{"formula": "GeO2", "sg": "No. 194", "xc": "PBEsol", "remark": "doubtful: it includes the strain energy of another functional's geometry", "formation energy from the elements [eV/atom]": -1.56, "experiment": "GeO2 (phase not stated): formation enthalpy -131.7 kcal/mol (298 K)"}